* InGaZnO$_4$ (R3m) doped with lutetium to 7.7×10²⁰ atoms/cm³ (6.25% of the gallium sites), host crystal with unmixed Ga and Zn layers at its undoped r2SCAN lattice constants, regularly spaced neutral dopants, without spin-orbit effects: TASK on r2SCAN geometries (remark: not checked against measurements) band velocity relative to the undoped band's (corrected for the array's band folding, conduction band, at the level that one electron per dopant would reach) 0.99, spectral weight kept by the unfolded band (conduction band, at the level that one electron per dopant would reach) 98 %, share of the band on Lu (conduction band, at the level that one electron per dopant would reach) 0.6 %, share of the band on the replaced atom before doping (conduction band, at the level that one electron per dopant would reach) 1.1 %
* cyclo-CCCHCHCHCH adsorption structure on Ti$_5$Si$_3$(0001) with Si/Ti surface termination: optB88-vdW//rev-vdW-DF2 (remark: the same calculation in rev-vdW-DF2 missed its lab check; the program warned about an electronic state) formation energy (against CH4(g) and H2(g)) 4.82 eV
* HfZrO$_4$ (hafnium zirconate) (Pc), Sc incorporated on the Hf sublattice, polar orthorhombic phase, Hf and Zr in alternate (001) planes, charge 0, spin 1/2, about C1 symmetry, nucleus: O with 1 Hf at 2.02 Å, 1 Zr at 2.12 Å and 1 Sc at 2.16 Å, 2.69 Å from the atom with the most spin: PBEsol on HSE06 geometries (remark: a lower, rearranged state exists; the sign means little, as η is near 1) quadrupole coupling eQVzz/h of ¹⁷O -0.21 MHz
* aqueous oxidation of the Si-Si bond of SiH(OH)-SiH2 in the ring SiH(OH)(SiH2)3 (a cluster model of amorphous silicon) by HO2⁻, 1 M etchant, +3 explicit H2O, multi-step oxidation: LC-ωPBE-D3(BJ)/SMD//B3LYP-D4 (remark: this method missed its lab check) Gibbs energy barrier at 25 °C (largest rise from the reactants or any minimum reached first, even off the path) 48.5 kJ/mol, log10 of the Eyring rate per bond in s⁻¹ (25 °C, 1 mol/L of etchant) 4.3
* reaction Pt(MeCp)* → Pt(cyclo[C(CH2)CHCHCHCH])* + H* on Pt(111): RPBE//rev-vdW-DF2 (remark: this method puts whole depositions too far uphill; an adsorbate's ring lies on the surface, and has nearly left its metal) reaction energy (each species adsorbed separately) 0.84 eV
* clean (001)-oriented slab of monoclinic HfO$_2$, etch step *HfBr2 + HBr(g) → *HfBr2-Br + H (on 1 O), where Br is shared with Hf (HBr splitting its H-Br bond; once the site has reacted with 2 HBr), A = 1.06 nm² per surface cell: HSE06-D3(BJ)//r2SCAN+rVV10 (remark: not checked against measurements; other bonds change too; the product isn't quite the equation's; the surface is metastable, as it has a lower form) reaction energy (from the separated reactants to the product) -1.52 eV
* alpha-cristobalite SiO$_2$ (101) surface, single silanol coverage 4.9 /nm², reaction O-H* + O-SiCl3* → (O)2SiCl2* + HCl (later ligand exchange; following O-H* + SiCl4 → O-SiCl3* + HCl; the grafted Si is bonded to one O of the surface), lateral cell area of 1.63 nm²: ωB97M-V//r2SCAN+rVV10 with a CCSD(T) cluster correction (remark: not checked against measurements) reaction energy (to the separated products) 0.20 eV, reaction energy (to the adsorbed products, before desorption) -0.10 eV, desorption energy of the gaseous product 0.30 eV
* hydroxylated α-Al$_2$O$_3$(0001) slab carrying 15.3 bridging OH groups per square nanometre, reaction O-H* + InEt3 → O-InEt2* + C2H6 (first ligand exchange), lateral cell size 1.37 nm²: r2SCAN+rVV10 (remark: not checked against measurements) adsorption energy before reaction (negative if bound) -1.43 eV, reaction energy (from the separated reactants to the separated products) -1.84 eV, reaction energy (from the separated reactants to the adsorbed products, before desorption) -2.15 eV, desorption energy of the gaseous product 0.32 eV
* layered hexagonal (held flat) AlN with Ga on 16.7% of the cation sites and Gd on 16.7% of the cation sites, stress-free, one quasi-random Al32Ga8Gd8N48 cell: r²SCAN (remark: not checked against measurements) energy relative to the wurtzite phase 298.8 meV per formula unit
* NH$_2$ adsorbed on Ru(0001) precovered with 1.9 Me-amd per nm², 1.59 nm² cell, Me-amd: N,N'-dimethylacetamidinate: rev-vdW-DF2 (remark: this method missed its lab check on clean surfaces) formation energy (against NH3(g) and H2(g)) -0.52 eV
* H at the Σ3 (111)[1-10] symmetric tilt grain boundary (coherent twin) in fcc Ir, interstitial, 3.12 solute atoms per nm²: PBEsol + Landauer transport (remark: the same calculation in r2SCAN missed its lab check on pure metals' clean boundaries; the solute hardly binds there; the solute's site lies off the boundary plane; may not be converged) specific resistance added to the clean boundary's 0.011 fΩ m², specific resistance 0.107 fΩ m², mean electron reflection probability 17.1 %, Landauer conductance per area 1.588 ×10¹⁵ S/m²
* monoclinic zirconium(IV) oxide, C–Ge defect pair (C$_{\mathrm{O}}$–Ge$_{\mathrm{Zr}}$), charge +1, spin 1/2, on the O site with 4 Zr at a mean 2.21 Å, about C1 symmetry, nucleus: O with 1 C at 1.41 Å and 3 Zr at 2.15 to 2.43 Å, 1.41 Å from the atom with the most spin: HSE (remark: this charge is never the stable one) principal ¹⁷O hyperfine value (smallest in size) 5.84 MHz, principal ¹⁷O hyperfine value (middle in size) 8.09 MHz, principal ¹⁷O hyperfine value (largest in size) -58.6 MHz, core-polarization part of the isotropic ¹⁷O hyperfine coupling 17.1 MHz
* amorphous In-Ga-Zn oxide (In:Ga:Zn = 3:2:1), Ga atom (bonded to 4 O at 1.82 to 1.88 Å), defect-free, quenched sample 7: HSE06 on r2SCAN geometries (remark: such values missed their lab check; a learned potential made the glass) quadrupole coupling C_Q of ⁷¹Ga -22.0 MHz
* gas-phase dissociative ionization e⁻ + CrCp(CO)(NO) → CrCp(CO) + NO⁺ + 2 e⁻: PBE0-D3(BJ)//ωB97X-D3(BJ) (remark: not checked against measurements) thermochemical threshold energy at 0 K 11.53 eV
* adlayer of MoCp on Si-terminated Mo5Si3(110), lateral cell area: 1.68 nm²: optB88-vdW//rev-vdW-DF2 (remark: not checked against measurements; at best metastable in rev-vdW-DF2; a forced packing, past saturation) mean formation energy per adsorbate (5.4 per nm², against Mo(s), CH4(g) and H2(g)) 5.73 eV
* amorphous InGaZnO4 with 6.9 OH per nm², C atom (in C4H12HfN2; bonded to 3 H and N; one of 4 alike) of the adsorbed product of the step O-H* + O-Hf(NMe2)3* → (O)2Hf(NMe2)2* + HNMe2 (earlier: Hf(NMe2)4 binds at O-H and loses NMe2 as HNMe2), coverage 0.86 per nm²: PBEsol ΔSCF on r2SCAN+rVV10 geometries (remark: not checked against measurements; one small patch, and a learned potential made the glass; the surface is metastable, as it has a lower form; the product may have lower forms) core-level C 1s binding-energy shift (relative to C bonded to 3 H and N in gaseous Hf(NMe2)4, a mean over 8 such atoms) -0.90 eV
* amorphous In-Ga-O with In:Ga = 1:1, In atom (with a share of the trapped electrons; neighbours O at 2.09, 2.17, 2.18 and 2.25 Å; nearest metal In at 3.02 Å; 2.69 Å from the defect) at interstitial H (charge -1; as a hydroxyl; nearest metals Ga at 2.3 Å, In at 2.6 Å, In at 2.7 Å, Ga at 2.7 Å and Ga at 2.7 Å): r²SCAN (remark: not checked against measurements; a learned potential made the glass; metals trap two of the electrons, and in HSE06 such forms are almost never as stable as charge +1; includes a lasting rearrangement of the glass; without the cell's charged background, about 0.2 eV higher per unit of positive charge; with the core hole its sign may differ) initial-state In 1s binding-energy shift (relative to its element's mean in the defect-free film) -0.04 eV, initial-state In 1s binding-energy shift (relative to the same atom without the defect) 0.63 eV
* HfN (hafnium(III) nitride) (Fm$\bar{3}$m), freestanding 0.68 nm (100) film, 3-layer slab at 300 K, current in the [001] direction: PBEsol + non-self-consistent spin-orbit coupling on rescaled r2SCAN geometries (remark: not checked against measurements) ballistic conductance per width (Fermi level shifted by -0.2 eV) 6.32 G₀/nm, ballistic conductance per width (Fermi level shifted by -0.1 eV) 6.86 G₀/nm, ballistic conductance per width (Fermi level shifted by +0.1 eV) 7.26 G₀/nm, ballistic conductance per width (Fermi level shifted by +0.2 eV) 7.56 G₀/nm
* the reaction NH3* → NH2* + H* on Rh(111) precovered with 1.9 (EtCp) per nm², 1.57 nm² cell: RPBE//rev-vdW-DF2 activation barrier from the adsorbed reactant 1.23 eV, reverse activation barrier from the separately adsorbed products 1.13 eV, energy of the transition state relative to the gas-phase reactant 1.19 eV
* amorphous Ta$_2$O$_5$ with 4.7 OH groups/nm², Si atom (in C3H9Si; bonded to 3 C, and to O of the surface) of reacted SiMe3Cl (split into C3H9Si (on O) and Cl (with no bond to the surface)), surface concentration Γ = 0.79 nm⁻²: r2SCAN on r2SCAN+rVV10 geometries (remark: one small patch, and a learned potential made the glass; the surface is metastable, as it has a lower form; other products may be lower) Bader charge of Si (ground state) 2.88 e, Bader charge of Si (with the core hole, counting its charge) 2.12 e, adsorbate's gain of Bader electrons with the core hole (which overstates the charge transfer) 0.22
* atomic O adsorbed on Mo(321) precovered with 10.8 F per nm², 1.11 nm² cell: rev-vdW-DF2 net Bader charge on the adsorbate -1.03 e, work function change on adsorption 0.27 eV, highest harmonic wavenumber of the adsorbate 533 cm-1
* zircon-type hafnium(IV) silicate, B–vacancy defect pair (B$_{\mathrm{Si}}$–V$_{\mathrm{O}}$), charge +1, Cs symmetry, local vibrational mode: the 3rd highest of 3, in a phonon gap: r²SCAN share of the mode's kinetic energy (on the defect's B) 0.72, share of the mode's kinetic energy (on an O 1.39 Å from the defect's B, the highest in share of 3 such) 0.10, share of the mode's kinetic energy (on an O 1.39 Å from the defect's B, the 2nd highest in share of 3 such) 0.07, share of the mode's kinetic energy (on an O 1.39 Å from the defect's B, the 3rd highest in share of 3 such) 0.07, angle of the motion from the c axis (for the defect's B) 66 degrees
* β-Si$_3$N$_4$(0001) with 6.0 NH$_2$/nm² and 6.0 NH/nm², band of the symmetric N-H stretch of weakly hydrogen-bonded NH2 bonded to Si (one mode per cell) at the reacting site after the step N-HfCl3* + N2H4 → N-HfCl2(NHNH2)* + HCl (earlier: HfCl4 binds at N-H and loses Cl as HCl), A$_{cell}$ = 1.5 nm²: GGA-PBEsol (remark: the product may have lower forms) mean length of the stretching bonds 1.022 Å
* amorphous multicomponent oxide with In, Ga and Zn cations in a mole ratio of 3:1:1, O atom (bonded to 2 In and 1 Ga; 3.47 Å from the defect) at interstitial H (charge +1; as a hydroxyl; nearest metals In at 2.3 Å, In at 2.6 Å, In at 2.7 Å, In at 2.9 Å and In at 3.3 Å): r²SCAN (remark: such values missed their lab check; a learned potential made the glass; includes a lasting rearrangement of the glass) quadrupole coupling C_Q of ¹⁷O 4.92 MHz, field-gradient asymmetry η 0.16
* second intermediate in the aqueous oxidation of the Si-Ge bond of SiF3-Ge(GeH3)3 (a cluster model of SiGe) by peracetic acid, 3 further explicit waters, etchant at 1 mol/L, multistep oxidation; at this point: adduct: B3LYP-D4/C-PCM Si-Ge distance (bond to the leaving group) 2.425 Å
* rutile tin(IV) oxide (P4$_2$/mnm), Ta–vacancy defect pair (Ta$_{\mathrm{Sn}}$–V$_{\mathrm{Sn}}$), in the lowest-energy configuration along its migration path: r²SCAN (remark: not checked against measurements) lowest principal value of the elastic dipole (positive if it expands the crystal) (charge -3, Fermi level at the valence band top) 4.5 eV, middle principal value of the elastic dipole (positive if it expands the crystal) (charge -3, Fermi level at the valence band top) 9.5 eV, highest principal value of the elastic dipole (positive if it expands the crystal) (charge -3, Fermi level at the valence band top) 11.1 eV
* amorphous In-Ga-Zn oxide (In:Ga:Zn = 2:3:1), Zn atom (bonded to 4 O at 1.95 to 2.04 Å), defect-free, quenched sample 8: r²SCAN (remark: such values missed their lab check; a learned potential made the glass) quadrupole coupling C_Q of ⁶⁷Zn -19.8 MHz, field-gradient asymmetry η 0.86
* GaN (P63mc) with Sb on 2.78% of the N sites (1.2×10²¹ cm⁻³), periodic array of neutral dopants, at the undoped r2SCAN lattice, no spin-orbit coupling: HSE06 on r2SCAN geometries (remark: not checked against measurements) calculated mean energy of the third-lowest impurity band in the gap (above the valence band edge) 1.29 eV, calculated bottom of the third-lowest impurity band in the gap (above the valence band edge) 1.14 eV, calculated top of the third-lowest impurity band in the gap (above the valence band edge) 1.44 eV, filling of the third-lowest impurity band in the gap 100 %, share on Sb of the third-lowest impurity band in the gap 39 %, share on Sb's neighbors of the third-lowest impurity band in the gap 17 %
* Ag_i in amorphous Ta$_2$O$_5$, mean of per-cell minimum-energy sites: r²SCAN (remark: not checked against measurements; a learned potential made the glass; charge or spin leaves the guest in some cells; a charge between them is left out, as it didn't stay on the guest) transition level above valence band (+1/-1) 3.52 eV
* amorphous In-Ga-Zn oxide (In:Ga:Zn = 4:1:1), O atom (bonded to 3 In and 1 Zn; 3.23 Å from the defect) at an O vacancy holding one H (charge -1; as H on metal; the missing O was bonded to 3 In; nearest metals In at 2.0 Å, In at 2.1 Å, In at 2.3 Å, In at 3.1 Å and In at 3.3 Å): HSE06 on r2SCAN geometries (remark: such values missed their lab check; a learned potential made the glass; metals trap two of the electrons, and in HSE06 such forms are almost never as stable as charge +1; includes a lasting rearrangement of the glass) quadrupole coupling C_Q of ¹⁷O -2.52 MHz
* CoAl (cobalt monoaluminide) (Pm$\bar{3}$m), interstitial Br diffusion, p(HBr) = p(H$_2$) = 1 bar, assuming a dilute solution and no compound formation: RPBE + harmonic transition-state theory on rescaled r2SCAN geometries and vibrations (remark: not checked against measurements; run without spin, though r2SCAN would give the crystal moments; the small cell strains the interstitial, raising its energy; the small cell strains the saddle, raising its energy) log10 of the permeability in atoms/(m s) (100 °C) -123.7, log10 of the permeability in atoms/(m s) (400 °C) -61.1, log10 of the permeability in atoms/(m s) (800 °C) -31.9
* the aqueous conversion of [Mn(C2H5NO2)(OH)(H2O)4]²⁺ (octahedral, quintet, ligand bound by 1 carboxyl O, protonated at amine N) to [Mn(C2H4NO2)(H2O)4]²⁺ (octahedral, quintet, ligand bound by 1 amine N and 1 carboxyl O), balanced by liquid water; ligand, in any protonation state: glycinate: r2SCAN-D4/SMD//B3LYP-D4 with no outer waters (remark: not checked against measurements) standard Gibbs energy change at 25 °C 11.2 kJ/mol